Simulation summary

At the PBEsol ΔSCF on r2SCAN+rVV10 geometries level, a surface W atom (bonded to 10 W, and to S of the adsorbate; level with the adsorbate-free surface's top heavy atom; one of 2 alike) beside intact adsorbed PhSH on clean W(110) surface (adsorbed at an areal density of 0.88/nm²) (remark: its lab check passed, but had no case like this; at best metastable, as a reacted form is lower) shows a W 4f7/2 core-level binding energy (CLBE, Fermi-level reference, aligned to one measured peak) of 31.13 eV and a W 4f7/2 relative binding energy (substrate line set to zero) of -0.26 eV.
At the PBEsol + Boltzmann transport with a constant mean free path level, La2Te5 (space group Cmcm, no. 63) (after r2SCAN structural relaxation, unit cell with a < c < b) (remark: the same calculation in r2SCAN missed its lab check; without dispersion, so weakly bound layers or chains may lie too far apart; the mean Hall coefficient's sign depends on the scattering that is assumed; may not be converged; so anisotropic that a polycrystal's value can lie far from the mean; numerically unsure, as it hardly conducts in one direction) shows an ordinary low-field Hall coefficient R_H for B ∥ a at 295 K (negative for electrons) of 11.2 ×10⁻¹⁰ m³/C, an ordinary R_H (B ∥ b, B → 0, 295 K) of -0.191 ×10⁻¹⁰ m³/C, an ordinary part of the weak-field Hall coefficient at 295 K for H//c (R_H < 0 if electron-like) of 2.92 ×10⁻¹⁰ m³/C and a direction-averaged ordinary low-field Hall coefficient R_H at 295 K (negative for electrons) of 4.63 ×10⁻¹⁰ m³/C.
At the scalar-relativistic r2SCAN level, an isolated pair of neutral S and Sc atoms (lowest electronic state found, spin-unrestricted) shows a net number of unpaired electrons at 1 Å of 3, a net number of unpaired electrons at 1.1 Å of 1, a net number of unpaired electrons at 1.2 Å of 3, a net number of unpaired electrons at 1.3 Å of 1, a net number of unpaired electrons at 1.4 Å of 1 and a net number of unpaired electrons at 1.5 Å of 1.
According to optB88-vdW//rev-vdW-DF2, the reaction Al(CH3)3* → Al(CH3)2* + CH3* on Al/Ni-terminated NiAl(110) precovered with 7.5 Cl per nm² (surface cell area 0.94 nm²) (remark: the same calculation in rev-vdW-DF2 missed its lab check on clean surfaces' barriers) has an E_TS − E_IS, with the adsorbed reactant as initial state of 0.76 eV and an E_TS − E(gas-phase reactant) of 0.05 eV.